With r²SCAN, we obtain for Zr2N2S (P63/mmc) (+1.5% uniaxial strain along [1-100]) a frequency of the lowest Γ-point optical mode (negative values denote imaginary frequencies) of 67.43 cm⁻¹, a mean electronic dielectric constant ε$_{∞}$ of 8.571 and a mean long-wavelength refractive index of 2.928.

Calculations on SiGe (I-4m2) (+3% uniaxial strain along [110], other dimensions held) with GFN1-xTB (tight binding) yield a frequency of the lowest Γ-point optical mode (negative values denote imaginary frequencies) of 75.61 cm⁻¹.